According to r2SCAN meta-GGA, Ca migration by the vacancy mechanism in Ag in Fm-3m (on Ag's site, paired with a vacancy of Ag) has a Bader charge of Ca (in the lowest state) of 1.38 e, a magnetic moment of Ca (in the lowest state) of 0 μB, a relaxation volume (in the lowest state) of 4.7 Å³ and a shortest Ca-Ag distance (in the lowest state) of 2.91 Å.